Calculated properties

Crystal & System & Method & Remark & Result \\
\hline
clean TiN(100) surface & reaction Mo(cht)(CO)3 → Mo(cht)(CO)2* + CO* (Mo(cht)(CO)3 = tricarbonyl(cycloheptatriene)molybdenum) at a full inhibitor layer of 3-hexyne (bound by hexyne → C6H9* + ½ H2; 2.8 per nm²), surface cell area 1.78 nm² & r2SCAN+rVV10 & not checked against measurements; from a constrained structure, not a true saddle & apparent barrier (transition state vs. separated reactants) 1.18 eV; reaction barrier from the adsorbed state 1.86 eV; shift of the transition-state energy by the inhibitor, inhibited less uninhibited surface, each at its best site 2.24 eV \\
amorphous HfO2 with 6.7 OH per nm² & reaction [C2H5O]* + Hf(NEtMe)4 → NEtMe* + [C2H5O]Hf(NEtMe)3 (Hf(NEtMe)4 = tetrakis(ethylmethylamido)hafnium) at a full inhibitor layer of ethanol (bound by EtOH + OH* → C2H5O* + H2O; 5.9 per nm²), less one molecule per cell,, 1.19 nm² cell, gas at 10 Pa & transition-state theory on rev-vdW-DF2//r2SCAN+rVV10 & not checked against measurements; crowded by its periodic images; from a constrained structure, not a true saddle; one patch of a glass that a learned potential made; the separated products may be too high; with estimated vibrations & log10 of the net turnover frequency in s⁻¹ at 150 °C, neglecting competing reactions -21.4; log10 of the net turnover frequency in s⁻¹ at 250 °C, neglecting competing reactions -18.2; log10 of the net turnover frequency in s⁻¹ at 350 °C, neglecting competing reactions -16.0 \\